First-principles data

compound & space group & case & theory & remark & result \\
\hline
AuCuHgGeS₄ & I4̄ & - & PET-OMAD-S (machine-learned potential) & - & enthalpy of formation -0.22 eV atom⁻¹ \\
CrTiSi3C5 & P3m1 & +0.5% biaxial strain in the (0001) plane & LDA & - & highest spin moment of any atom 1.788 Bohr magnetons; strain energy per atom 0.732 meV/atom; average in-plane normal stress (+ tensile, − compressive) 2.237 GPa \\
strontium chromium carbide (SrCr₂C₂) & I4/mmm & +0.5% isotropic strain within the (001) plane & vdW-DF-cx & - & calculated E_gap 0.00 eV \\
MgBeHg2S4 & I-42m & - & r2SCAN+SOC & - & calculated E_gap 1.52 eV \\
In₆N₃PAs₂ & P31m & - & r2SCAN+D3(BJ)-ATM & - & average volume per atom 20.9 A^3/atom \\
ordered Mg₀.₂₅Cd₀.₂₅Hg₀.₅S & I4̄2m & - & r2SCAN & - & average volume per atom 25.0 A^3/atom \\
chromium cadmium aluminum fluoride (CrCdAlF₆) & P312 & - & r2SCAN & - & highest spin moment of any atom 2.570 Bohr magnetons \\
yttrium iron gallium carbide (YFe₂Ga₂C) & P4/mmm & - & PET-OMat-S (machine-learned potential) & without LO-TO splitting & ω_max(Γ) 524 cm^-1 \\